First-principles data

## germanium vacancy near the interface of HfO2/SiO2 on Si0.75Ge0.25(001) coherently strained to Si, 1.7 Å into the Si0.75Ge0.25 from interface 4, lower (001) Si0.75Ge0.25 surface against SiO2, 4 Si nearest neighbours
TASK results
remark: one site in one model; one charge is only metastable; includes a wider rearrangement of the stack; the defect moves or rebonds away from this site; the same calculation in HSE06 missed its lab check
(0/-1) charge transition level above the VBM of Si0.75Ge0.25: 1.24 eV

## O interstitial at the SiO2/Si0.75Ge0.25(110) interface (Si0.75Ge0.25 strained to Si), d = 0.3 Å from interface 1 into Si0.75Ge0.25, q = 0: 2 Si neighbours, q = -2: 2 Si neighbours
r2SCAN results
remark: one site in one model; one charge is only metastable; the same calculation in HSE06 missed its lab check
(0/-2) charge transition level above the VBM of Si0.75Ge0.25: 2.14 eV